a-SiO2 with OH coverage of 4.1 nm⁻², C atom (in C2H6Al; bonded to 3 H and Al; one of 2 alike) of reacted AlHMe2 (split into C2H6Al (on O) and H (on Si)), adsorbate coverage of 0.69 per nm² by r²SCAN ΔSCF on r²SCAN+rVV10 geometries (remark: its lab check passed, but had no case like this; one small patch, and a learned potential made the glass; the surface is metastable, as it has a lower form; other products may be lower) => core-level C 1s binding energy (from the vacuum level of the adsorbate-free surface, calibrated to one measured line) 288.79 eV
clean α-Al2O3(0001) surface, C atom (in C2F3O2; bonded to 2 O and C) of reacted CF3COOH (split into C2F3O2 (on Al) and H (on O)), adsorbate coverage of 0.73 per nm² by PBEsol ΔSCF on r²SCAN+rVV10 geometries (remark: its lab check passed, but had no case like this; other products may be lower; less sure, as electrons probably drifted into a level that the hole pulls down) => core-level C 1s binding energy (from the vacuum level of the adsorbate-free surface, calibrated to one measured line) 294.19 eV
clean Ru(0001), C atom (bonded to H, O and 2 C) of intact adsorbed AlMe2(OiPr), adsorbate coverage of 0.99 per nm² by r²SCAN ΔSCF on r²SCAN+rVV10 geometries (remark: its lab check passed, but had no case like this; at best metastable, as a reacted form is lower) => core-level C 1s binding energy (from the Fermi level, calibrated to one measured line) 286.12 eV
(-111)-oriented monoclinic ZrO2 after surface hydroxylation (4.5 × 10¹⁴ OH/cm² in bridging sites), C atom (bonded to 3 H and C; one of 2 alike) of intact adsorbed iPrOH, adsorbate coverage of 0.75 per nm² by r²SCAN ΔSCF on r²SCAN+rVV10 geometries (remark: its lab check passed, but had no case like this; a bond of the surface opens) => core-level C 1s binding energy (from the vacuum level of the adsorbate-free surface, calibrated to one measured line) 289.84 eV
Si(100)-p(2×2) (clean, buckled dimers), C atom (bonded to 3 H and N; one of 2 alike) of intact adsorbed HNMe2, adsorbate coverage of 0.85 per nm² by r²SCAN ΔSCF on r²SCAN+rVV10 geometries => core-level C 1s binding energy (from the vacuum level of the adsorbate-free surface, calibrated to one measured line) 291.51 eV
clean NiSi(010) surface (indexed in Pnma with b as the shortest axis), C atom (in C8H13Pt; bonded to 3 C and Pt) of reacted Pt(MeCp)Me3 (split into C8H13Pt (on Si) and CH3 (on Si)), adsorbate coverage of 0.89 per nm² by PBEsol ΔSCF on r²SCAN+rVV10 geometries (remark: its lab check passed, but had no case like this; the thin slab distorts; the surface is metastable, as it has a lower form; other products may be lower; a charge-transfer final state, so the main line may lie higher) => core-level C 1s binding energy (from the Fermi level, calibrated to one measured line) 285.19 eV
hydroxylated monoclinic HfO2(-111), with 2.3 terminal OH and 2.3 bridging OH per nm², C atom (bonded to 3 C and Ru; one of 2 alike) of intact adsorbed tricarbonyl(2,3-dimethylbutadiene)ruthenium, coverage 0.76 per nm² by PBEsol ΔSCF on r²SCAN+rVV10 geometries (remark: its lab check passed, but had no case like this) => core-level C 1s binding energy (from the vacuum level of the adsorbate-free surface, calibrated to one measured line) 290.94 eV
H:Si0.5Ge0.5(100)-(2×1) with both atoms of every dimer singly H-terminated, C atom (in CO; bonded to O, and to Si and Ge of the surface) of reacted CO (inserted into a surface Ge-Si bond), adsorbate coverage of 0.82 per nm² by HSE06 ΔSCF on r²SCAN+rVV10 geometries (remark: one random arrangement of the alloy; other products may be lower; less sure, as electrons probably drifted into a level that the hole pulls down) => core-level C 1s binding energy (from the vacuum level of the adsorbate-free surface, calibrated to one measured line) 290.42 eV
pristine β-Si3N4(0001), C atom (in C2H5Zn; bonded to 3 H and C) of reacted ZnEt2 (split into C2H5Zn (on N and Si) and C2H5 (on Si)), adsorbate coverage of 0.67 per nm² by HSE06 ΔSCF on r²SCAN+rVV10 geometries (remark: its lab check passed, but had no case like this; the surface is metastable, as it has a lower form; other products may be lower) => core-level C 1s binding energy (from the vacuum level of the adsorbate-free surface, calibrated to one measured line) 290.30 eV
bare RuAl(110), C atom (bonded to H and 2 C, and to Ru of the surface; one of 4 alike) of intact adsorbed aniline, coverage 1.00 per nm² by PBEsol ΔSCF on r²SCAN+rVV10 geometries (remark: its lab check passed, but had no case like this) => core-level C 1s binding energy (from the Fermi level, calibrated to one measured line) 284.37 eV
clean W(110), C atom (in C4H9S; bonded to 2 H and 2 C; one of 2 alike) of reacted BuSH (split into C4H9S (on W) and H (on W)), adsorbate coverage of 0.88 per nm² by RPBE ΔSCF on r²SCAN+rVV10 geometries (remark: its lab check passed, but had no case like this; other products may be lower) => core-level C 1s binding energy (from the Fermi level, calibrated to one measured line) 284.82 eV
bare amorphous InGaZnO4 substrate, C atom (bonded to H and 2 O) of intact adsorbed HCOOH, adsorbate coverage of 0.86 per nm² by r²SCAN ΔSCF on r²SCAN+rVV10 geometries (remark: its lab check passed, but had no case like this; one small patch, and a learned potential made the glass; at best metastable, as a reacted form is lower; less sure, as electrons probably drifted into a level that the hole pulls down) => core-level C 1s binding energy (from the vacuum level of the adsorbate-free surface, calibrated to one measured line) 295.03 eV